* HF-mediated In–Sb bond scission in the InSb model cluster InCl2(H2O)-SbH2 in water, with 3 extra explicit water molecules and 1 M etchant, route where the new group first attaches to the metal: ωB97M-V/C-PCM//B3LYP-D4 (remark: this method missed its lab check; the change with temperature is unreliable; the metal has fewer neighbors than in many solids, so may react far more easily than its film; the metal may hold too few waters; ωB97M-V's barriers on metals are below measured ones) lg(k/s⁻¹) per bond from Eyring theory at 80 °C and c(etchant) = 1 mol/L -6.7
* the aqueous cleavage of the Si-O bond of Si(OSiH3)2F-OSiH3 (a cluster model of SiO2) by HF with acetic acid, 3 further explicit waters, etchant at 1 mol/L, its parts already together, associative path: PBE0-D3(BJ)/SMD//B3LYP-D4 (remark: this method missed its lab check; the change with temperature is unreliable) log10 of the Eyring rate constant per bond (s⁻¹) at 80 °C and 1 M preassociated etchant 3.3
* aqueous cleavage of the Si-Sb bond of SiH2(OH)-SbH2 (a cluster model of antimony-doped silicon) by water, neat H₂O, direct path not via an adduct, 3 added explicit H₂O: LC-ωPBE-D3(BJ)/SMD//B3LYP-D4 (remark: this method missed its lab check; the change with temperature is unreliable) lg(k/s⁻¹) per bond from Eyring theory in pure H2O at 80 °C 1.9, lg(k/s⁻¹) per bond from Eyring theory in pure H2O at 160 °C 2.6
* the aqueous cleavage of the Ga-O bond of [Ga(OH)3-OSi(OH)3]⁻ (a cluster model of a silicate of Ga) by H3PO4, 3 further explicit waters, etchant at 1 mol/L, a path on which the metal first binds the new group: PBE0-D3(BJ)/SMD//B3LYP-D4 (remark: this method missed its lab check; the change with temperature is unreliable; the metal has fewer neighbors than in many solids, so may react far more easily than its film; the metal may hold too few waters; ωB97M-V's barriers on metals are below measured ones; forms with a further bridge, which can be much lower, were left out) lg(k/s⁻¹) per bond from Eyring theory at 80 °C and c(etchant) = 1 mol/L 7.9, lg(k/s⁻¹) per bond from Eyring theory at 160 °C and c(etchant) = 1 mol/L 8.9
* aqueous oxidation of the Si-H bond of Si(BH3⁻)(SiH3)(OH)-H (a cluster model of silicon with boron) by peracetic acid, +3 explicit H2O, 1 M etchant, 1-step oxidation: PBE0-D3(BJ)/SMD//B3LYP-D4 (remark: this method missed its lab check; the change with temperature is unreliable; B3LYP-D4 and ωB97M-V disagree, so the saddle may be misplaced) lg(k/s⁻¹) per bond from Eyring theory at 80 °C and c(etchant) = 1 mol/L -0.6
* the aqueous cleavage of the Si-O bond of Si(OH)3-OSi(OH)3 (a cluster model of SiO2) by OH⁻, 4 further explicit waters, etchant at 1 mol/L, associative path: r2SCAN-D4/SMD//B3LYP-D4 (remark: this method missed its lab check; the change with temperature is unreliable) lg(k/s⁻¹) per bond from Eyring theory at 80 °C and c(etchant) = 1 mol/L 3.5
* OH⁻-mediated In–Sb bond scission in the InSb model cluster InCl2(H2O)-SbH2 in water, 1 M etchant, +3 explicit H2O, hydrolytic cleavage: r2SCAN-D4/SMD//B3LYP-D4 (remark: this method missed its lab check; the change with temperature is unreliable; the metal has fewer neighbors than in many solids, so may react far more easily than its film; the metal may hold too few waters; ωB97M-V's barriers on metals are below measured ones) lg(k/s⁻¹) per bond from Eyring theory at 80 °C and c(etchant) = 1 mol/L -3.8
* OH⁻ pathway for Si–N cleavage of the SiO_xN_y model cluster Si(OSiH3)3-NHSiH3 in water, with 3 extra explicit water molecules and 1 M etchant, via an associative route: r2SCAN-D4/SMD//B3LYP-D4 (remark: this method missed its lab check; the change with temperature is unreliable; ωB97M-V's Si-N barriers are far below those from measured etch rates) lg(k/s⁻¹) per bond from Eyring theory at 80 °C and c(etchant) = 1 mol/L 5.4
* the aqueous oxidation of the Si-H bond of Si(SiH3)3-H (a cluster model of silicon) by HO2⁻, 3 further explicit waters, etchant at 1 mol/L, multistep oxidation: ωB97M-V/C-PCM//B3LYP-D4 (remark: this method missed its lab check; the change with temperature is unreliable; probably too high, as this functional overestimates saddles with a long O-O bond) lg(k/s⁻¹) per bond from Eyring theory at 80 °C and c(etchant) = 1 mol/L -1.1
* Si–N bond-breaking reaction between OH⁻ and a cluster mimicking silicon nitride (Si(NHSiH3)3-NH2) under aqueous conditions, with 3 extra explicit water molecules and 1 M etchant, via an associative route: r2SCAN-D4/SMD//B3LYP-D4 (remark: this method missed its lab check; the change with temperature is unreliable; ωB97M-V's Si-N barriers are far below those from measured etch rates) lg(k/s⁻¹) per bond from Eyring theory at 80 °C and c(etchant) = 1 mol/L 3.7
* oxidative attack of HO2⁻ on the Si–Si bond of the SiH(SiH3)2–SiH3 cluster model of Si in water, stepwise oxidation mechanism, 3 additional explicit waters, etchant concentration 1 mol/L: r2SCAN-D4/SMD//B3LYP-D4 (remark: this method missed its lab check; the change with temperature is unreliable) lg(k/s⁻¹) per bond from Eyring theory at 80 °C and c(etchant) = 1 mol/L 6.9
* the aqueous cleavage of the Ge-H bond of GeH(SiH3)2-H (a cluster model of SiGe) by water, 3 further explicit waters, in pure water, direct path with no adduct: PBE0-D3(BJ)/SMD//B3LYP-D4 (remark: this method missed its lab check; the change with temperature is unreliable; ωB97M-V's barriers for Ge and SiGe are far above those from measured etch rates) lg(k/s⁻¹) per bond from Eyring theory in pure H2O at 80 °C -14.7, lg(k/s⁻¹) per bond from Eyring theory in pure H2O at 160 °C -11.2
* aqueous Ge(OGeH3)(OH)2-OGeH3 + H2O2 reaction (Ge–O cleaved, etchant O–O bond preserved, GeO2 cluster model), with 3 extra explicit water molecules and 1 M etchant, via an associative route: ωB97M-V/C-PCM//B3LYP-D4 (remark: this method missed its lab check; the change with temperature is unreliable; a lower path may exist) lg(k/s⁻¹) per bond from Eyring theory at 80 °C and c(etchant) = 1 mol/L -0.8
* In–N bond cleavage in In(OH)F(H2O)-NHIn(OH)2(H2O) (a cluster model of InN) by HF together with H3O⁺ in aqueous solution, 3 extra explicit H2O, [preassociated etchant] = 1 M, via initial coordination of the entering group to the metal: PBE0-D3(BJ)/SMD//B3LYP-D4 (remark: this method missed its lab check; the change with temperature is unreliable; the metal has fewer neighbors than in many solids, so may react far more easily than its film; the metal may hold too few waters; ωB97M-V's barriers on metals are below measured ones; forms with a further bridge, which can be much lower, were left out) log10 of the Eyring rate constant per bond (s⁻¹) at 80 °C and 1 M preassociated etchant 1.4
* aqueous-phase scission of the tin–oxygen bond in Sn(OH)3-OSn(OH)3 (a molecular model for SnO2) by the F⁻ ion, with 6 extra explicit water molecules and 1 M etchant, route where the new group first attaches to the metal: r2SCAN-D4/SMD//B3LYP-D4 (remark: this method missed its lab check; the change with temperature is unreliable; rough, as its top isn't a saddle; a lower path may exist; the metal has fewer neighbors than in many solids, so may react far more easily than its film; the metal may hold too few waters; ωB97M-V's barriers on metals are below measured ones; forms with a further bridge, which can be much lower, were left out) lg(k/s⁻¹) per bond from Eyring theory at 80 °C and c(etchant) = 1 mol/L 0.2
* the aqueous cleavage of the Si-O bond of SiH(OSiH3)2-OSiH3 (a cluster model of hydrogen silsesquioxane) by H3PO4, 3 further explicit waters, etchant at 1 mol/L, associative path: PBE0-D3(BJ)/SMD//B3LYP-D4 (remark: this method missed its lab check; the change with temperature is unreliable) lg(k/s⁻¹) per bond from Eyring theory at 80 °C and c(etchant) = 1 mol/L 0.1, lg(k/s⁻¹) per bond from Eyring theory at 160 °C and c(etchant) = 1 mol/L 0.3
* aqueous cleavage of the Si-O bond of Si(CH2Cl)(OH)2-OSiH3 (a cluster model of a low-k film or a silane's monolayer) by OH⁻, with 3 extra explicit water molecules and 1 M etchant, via an associative route: r2SCAN-D4/SMD//B3LYP-D4 (remark: this method missed its lab check; the change with temperature is unreliable) lg(k/s⁻¹) per bond from Eyring theory at 80 °C and c(etchant) = 1 mol/L 4.6
* aqueous-phase scission of the silicon–germanium bond in SiH(OH)2-GeH3 (a molecular model for SiGe) by the F⁻ ion, with 3 extra explicit water molecules and 1 M etchant, via an associative route: PBE0-D3(BJ)/SMD//B3LYP-D4 (remark: this method missed its lab check; the change with temperature is unreliable; ωB97M-V's barriers for Ge and SiGe are far above those from measured etch rates) lg(k/s⁻¹) per bond from Eyring theory at 80 °C and c(etchant) = 1 mol/L 4.4
* the aqueous cleavage of the Si-N bond of Si(NH2)2F-NH2 (a cluster model of silicon nitride) by acid hydrolysis with H3O⁺, 3 further explicit waters, etchant at 1 mol/L, associative path: PBE0-D3(BJ)/SMD//B3LYP-D4 (remark: this method missed its lab check; the change with temperature is unreliable; ωB97M-V's Si-N barriers are far below those from measured etch rates) lg(k/s⁻¹) per bond from Eyring theory at 80 °C and c(etchant) = 1 mol/L 6.0, lg(k/s⁻¹) per bond from Eyring theory at 160 °C and c(etchant) = 1 mol/L 7.3
* splitting of the silicon model compound SiH2(OH)-SiH2OH at the Si-Si bond by HF in water, with 3 extra explicit water molecules and 1 M etchant, via an associative route: DLPNO-CCSD(T)/CBS//B3LYP-D4 plus ωB97M-V/SMD solvation (remark: this method missed its lab check; the change with temperature is unreliable) lg(k/s⁻¹) per bond from Eyring theory at 80 °C and c(etchant) = 1 mol/L 0.5
* aqueous-phase H2O2 oxidation of the Si(OH)3-SiH3 cluster model of Si at its Si-Si bond, stepwise oxidation mechanism, 4 additional explicit waters, etchant concentration 1 mol/L: ωB97M-V/C-PCM//B3LYP-D4 (remark: this method missed its lab check; the change with temperature is unreliable) lg(k/s⁻¹) per bond from Eyring theory at 80 °C and c(etchant) = 1 mol/L -3.4
* solution-phase oxidation by HO2⁻ of the Ge–Si linkage in GeH(OH)2–SiH3 (a cluster mimicking SiGe, with water as solvent), stepwise oxidation mechanism, 3 additional explicit waters, etchant concentration 1 mol/L: LC-ωPBE-D3(BJ)/SMD//B3LYP-D4 (remark: this method missed its lab check; the change with temperature is unreliable; ωB97M-V's barriers for Ge and SiGe are far above those from measured etch rates) lg(k/s⁻¹) per bond from Eyring theory at 80 °C and c(etchant) = 1 mol/L 1.6
* aqueous-phase H3PO4 attack that cleaves the Zr–O bond of the Zr-silicate model cluster Zr(OH)3-OSi(OH)3, with 3 extra explicit water molecules and 1 M etchant, route where the new group first attaches to the metal: r2SCAN-D4/SMD//B3LYP-D4 (remark: this method missed its lab check; the change with temperature is unreliable; the metal has fewer neighbors than in many solids, so may react far more easily than its film; the metal may hold too few waters; ωB97M-V's barriers on metals are below measured ones; forms with a further bridge, which can be much lower, were left out) lg(k/s⁻¹) per bond from Eyring theory at 80 °C and c(etchant) = 1 mol/L 5.7, lg(k/s⁻¹) per bond from Eyring theory at 160 °C and c(etchant) = 1 mol/L 6.9
* aqueous cleavage of the Si-F bond of Si(OSiH3)(OH)2-F (a cluster model of fluorinated SiO2) by acid hydrolysis with H3O⁺, with 3 extra explicit water molecules and 1 M etchant, via an associative route: r2SCAN-D4/SMD//B3LYP-D4 (remark: this method missed its lab check; the change with temperature is unreliable; probably too high, as the hydronium must stay beside the bond) lg(k/s⁻¹) per bond from Eyring theory at 80 °C and c(etchant) = 1 mol/L -2.6, lg(k/s⁻¹) per bond from Eyring theory at 160 °C and c(etchant) = 1 mol/L -1.7